CH3OH* dissociation to CH3O* + H* at the (10-15) surface of ruthenium
functional: r2SCAN+rVV10//rev-vdW-DF2
remark: the same calculation in rev-vdW-DF2 missed its lab check
activation barrier from the adsorbed reactant: 0.45 eV
energy of the transition state relative to the gas-phase reactant: -0.74 eV

CoSi2(111) surface reaction H2O* → OH* + H* (Si-terminated slab, 16.1 at./nm² of preadsorbed Si), 1.12 nm² cell
functional: optB88-vdW//rev-vdW-DF2
remark: the same calculation in rev-vdW-DF2 missed its lab check on clean surfaces' barriers
activation barrier from the adsorbed reactant: 0.30 eV
reverse activation barrier from the separately adsorbed products: 1.64 eV
energy of the transition state relative to the gas-phase reactant: 0.11 eV

chlorine transfer from SiCl3* to the Sc/Si-terminated ScSi(010) surface (c < a < b axis convention) to give SiCl2* and Cl*
functional: rev-vdW-DF2
remark: this method missed its lab check; the program warned about an electronic state; the saddle has no imaginary mode on a rigid slab; the barrier may be too low, as DFT didn't follow the whole path
activation barrier from the adsorbed reactant: 0.00 eV

cyclo[CH2CHCHCHCHCH]* ring opening to CH2CHCHCHCHCH* over Cu(111)
functional: RPBE//rev-vdW-DF2
activation barrier from the adsorbed reactant: 1.89 eV